Calculated properties

crystal  space group  theory  formation enthalpy [eV/atom]
Sc3Pd2Ga3  P-62m  r2SCAN  -0.76
Zn₅AgNi₂Mg₂  #127  r2SCAN  -0.15
In₂Cd₃Se₆  #146  r2SCAN+rVV10  -0.70
HgCuCsCl₄  #11  r2SCAN+rVV10  -1.24
Mn₃SrAs₃  #176  r2SCAN  -0.68
Pd₅BaSi₃  #63  r2SCAN  -0.74
K4NpF10  I4/m  r2SCAN  -3.13
CdTl₂SiTe₄  #121  r2SCAN+rVV10  -0.35
NpTb₂Rb₂S₆  #12  r2SCAN+rVV10  -2.09
ZnYCsTe₂Se  #63  r2SCAN+rVV10  -1.43
AlZnHf  #187  r2SCAN  -0.42
ZrPt9In2  P4/mmm  r2SCAN  -0.69
Sr2Pd7In12  P-6  r2SCAN  -0.57
CuSe₆Cl₂  #2  r2SCAN+rVV10  -0.24
Cs6CdF8  R-3  r2SCAN  -2.77
HfNi4Al3  P4/mmm  r2SCAN  -0.60
LiTl3U3Se8  R-3m  r2SCAN+rVV10  -1.18
MnRhPtCu  Pmmm  r2SCAN  -0.33
RuTaLiSi  #216  r2SCAN  -0.54
ZnBaAs₂  #63  r2SCAN+rVV10  -0.81
CaHfIrO6  P-31c  r2SCAN  -2.30
Bi₂Y₃S  #164  r2SCAN+rVV10  -1.46
SnPt₃Sr₂  #166  r2SCAN  -0.89
Sr2MgGeN  P4/mmm  r2SCAN  -0.64